DFT results

r²SCAN predicts that As substituting for Ge (next to 1 C) in Ge5Si9C2 [Pmm2] (1 in 20) has an energy of substitution of 0.58 eV.

LAK predicts that RuPdP [F-43m, #216] has a mean density of states in a window of roughly ±0.4 eV centred on EF of 0.421 states/eV per atom.

optB88-vdW gives NaTaOCl4 [C2/m, #12] an electron effective mass of 1.11 m_0.

r²SCAN+D3(BJ)-ATM+SOC predicts that a neutral Sn vacancy in Ca3Sn [P63/m] (24-atom cell) has a mean density of states in a window of roughly ±0.4 eV centred on EF of 0.623 states/eV per atom.

r²SCAN predicts that CrAsTe(001) [P213, #198] (film 12.5 angstroms in thickness) has an electron affinity χ of 4.65 eV.

HSE gives Ga3PAsSb [Cmc21] a theoretical minimum direct band gap of 1.029 eV.

r²SCAN gives Mn substituting for Ni (next to 12 Ni) in Pd3Ni5 [R-3m] (5% Mn) a mean density of states in a window of roughly ±0.4 eV centred on EF of 0.884 states/eV per atom, a spin polarization around the Fermi energy of -66.51 %, a net magnetic moment of the simulation cell (spin only) of 22.04 μ_B and a maximum site-projected spin moment of 3.692 μ_B.

r²SCAN gives Fe4PdNi5 [Pmmm, #47] a mean density of states in a window of roughly ±0.2 eV centred on EF of 0.604 states/eV per atom, a spin polarization around the Fermi energy of -54.78 % and a maximum site-projected spin moment of 3.001 μ_B.

GGA-PBEsol gives BaCu2HfSe4(100) [I222, #23] (film 12.6 angstroms in thickness) a theoretical Eg of 1.06 eV.

MACE-MPA-0 (machine-learned potential) gives a neutral Co vacancy in Sc2Co6B [Fm-3m] (36-atom cell, from the pure elements) a ΔEf of 1.12 eV.

PET-MAD-S 1.6 (machine-learned potential) predicts that GeSi8C(11-20) [R3m, #160] (film 3.7 angstroms in thickness) has a surface energy of 0.95 J m-2.

HSE predicts that the (110) surface of RuSn4 [Ccce] (11.0 Å film) has a theoretical Eg of 0.00 eV.

rev-vdW-DF2 gives a neutral Bi antisite on the Cu site (Bi_Cu) in Pd9Cu2Bi [P4/mmm, #123] (24-atom supercell, elemental reference states) (remark: doubtful: it includes the strain energy of another functional's geometry) a ΔEf of -0.40 eV.

r²SCAN gives an In-for-Sn substitution (In_Sn) in CuSnBi [F-43m, #216] (1-in-8 replacement) (remark: doubtful) an energy of substitution of -0.46 eV.

HSE gives a Sb-for-Ir substitution (Sb_Ir) in IrAl3 [P63/mmc, #194] (doped with 25% antimony) a mean density of states in a window of roughly ±0.4 eV centred on EF of 0.204 states/eV per atom.

PBEsol+D3(BJ) gives Hg3Zn12S3As2Se10 [Cm] (middle pair) (remark: doubtful) a net magnetic moment of the simulation cell (spin only) of 0.000 μ_B.